Calculated properties

[r2SCAN+rVV10] Cs₂SbOF₅ [#8]: theoretical density = 4.94 g/cm^3, decomposition energy (negative if stable) = -8 meV per atom, cohesive energy = 4.01 eV/atom
[r2SCAN] Sc17RuTaMo2O36 [P1]: theoretical density = 4.68 g/cm^3, decomposition energy (negative if stable) = 26 meV per atom, cohesive energy = 6.86 eV/atom
[r2SCAN] OsAsP [P21/c]: theoretical density = 10.31 g/cm^3, cohesive energy = 5.20 eV/atom
[r2SCAN] Ho₄Si₃B₈ [#4], spin polarisation off: theoretical density = 6.96 g/cm^3, N(E_F) = 0.237 per eV per atom
[r2SCAN] RbTi2O4 [C2/m]: theoretical density = 4.47 g/cm^3, cohesive energy = 6.06 eV/atom
[r2SCAN] TaAsO₄ [#9]: theoretical density = 6.62 g/cm^3, decomposition energy (negative if stable) = 34 meV per atom, cohesive energy = 5.96 eV/atom
[r2SCAN] Co₂Fe₈Ge [#12]: theoretical density = 8.17 g/cm^3, decomposition energy (negative if stable) = 53 meV per atom, cohesive energy = 4.67 eV/atom, N(E_F) = 0.49 per eV per atom
[PBEsol] SrAg4Sb2 [R-3m]: theoretical density = 8.06 g/cm^3, N(E_F) = 0.17 per eV per atom
[r2SCAN+rVV10] ScNi₂Sr₂O₄Cl₂F [#63]: theoretical density = 4.63 g/cm^3, decomposition energy (negative if stable) = 37 meV per atom, cohesive energy = 5.46 eV/atom
[HSE06] Tm₂C₃N₆ [#167]: theoretical density = 4.45 g/cm^3, decomposition energy (negative if stable) = -149 meV per atom
[r2SCAN] BiK₂SbTe₄ [#166]: theoretical density = 5.22 g/cm^3, decomposition energy (negative if stable) = 1 meV per atom, cohesive energy = 2.63 eV/atom
[r2SCAN] Al2C [P63/mmc]: theoretical density = 2.79 g/cm^3, decomposition energy (negative if stable) = 99 meV per atom, cohesive energy = 5.01 eV/atom
[r2SCAN+rVV10] PtSrBa [#216]: theoretical density = 6.66 g/cm^3, cohesive energy = 4.07 eV/atom, N(E_F) = 0.336 per eV per atom
[r2SCAN] Ga₂MgGeP₄ [#121]: theoretical density = 3.54 g/cm^3, decomposition energy (negative if stable) = 18 meV per atom, cohesive energy = 3.55 eV/atom
[r2SCAN+rVV10] ReHg₆Mg₇Te₁₄ [#146]: theoretical density = 5.87 g/cm^3, decomposition energy (negative if stable) = 141 meV per atom, cohesive energy = 2.60 eV/atom
[r2SCAN] U₃PbTl₄O₁₂ [#229]: theoretical density = 9.47 g/cm^3, decomposition energy (negative if stable) = 6 meV per atom, cohesive energy = 5.47 eV/atom
[r2SCAN] TiPb₂OF₆ [#12]: theoretical density = 6.69 g/cm^3, decomposition energy (negative if stable) = 48 meV per atom, cohesive energy = 4.78 eV/atom
[r2SCAN] UTi7N8 [Fm-3m]: theoretical density = 7.02 g/cm^3, cohesive energy = 6.61 eV/atom, N(E_F) = 0.586 per eV per atom
[r2SCAN] WScO₄Cl [#129]: theoretical density = 4.34 g/cm^3, decomposition energy (negative if stable) = -6 meV per atom, cohesive energy = 6.26 eV/atom
[r2SCAN] Ga₂NiCo [#225]: theoretical density = 8.94 g/cm^3, decomposition energy (negative if stable) = 34 meV per atom, cohesive energy = 4.03 eV/atom, N(E_F) = 0.23 per eV per atom
[r2SCAN+rVV10] Mg₅Tl₂Te₈ [#119]: theoretical density = 4.94 g/cm^3, decomposition energy (negative if stable) = 76 meV per atom, cohesive energy = 2.95 eV/atom
[r2SCAN] SnPt₂Tb [#194]: theoretical density = 13.72 g/cm^3, decomposition energy (negative if stable) = -26 meV per atom, N(E_F) = 0.45 per eV per atom
[r2SCAN] NaK₂ [#136]: theoretical density = 0.91 g/cm^3, decomposition energy (negative if stable) = 21 meV per atom, cohesive energy = 0.91 eV/atom, N(E_F) = 0.71 per eV per atom
[r2SCAN] SnFeZr [#216]: theoretical density = 7.15 g/cm^3, cohesive energy = 4.75 eV/atom, N(E_F) = 0.293 per eV per atom